Simulation summary

At the LDA level, tetragonal Cu2 Ti1 [P4/nmm] shows an E_f of -0.07 eV/atom. At the PBEsol level, Li2YAlO4 [I-42m] shows an E_f of -2.86 eV/atom. According to PET-OMat-S (machine-learned potential), monoclinic Br1 H1 In1 [C2/m] has an E_f of -0.53 eV/atom. At the PBEsol level, tetragonal P2 Rh3 [P-4m2] shows an E_f of -0.75 eV/atom.